DFT results

TASK on r²SCAN geometries predicts that MgZnO₂ (Pmc21) with 6.25% of the Mg sites occupied by Nb (1.3×10²¹ cm⁻³) (ordered alloy, periodic array of neutral dopants, at the undoped r2SCAN lattice, no spin-orbit coupling) (remark: not checked against measurements) has an average energy of the lowest majority-spin Nb d-like level in the conduction band referenced to the VBM of 5.51 eV, an E_d,min − E_V for the lowest majority-spin Nb d level in the conduction band of 5.36 eV, a top of the lowest spin-majority Nb d-derived band in the CB, measured from the VBM of 5.68 eV, an electron occupancy of the lowest spin-up (majority) Nb d level in the conduction band of 0.0 % and a PDOS weight on Nb of the lowest majority-spin Nb-d conduction-band level of 65 %.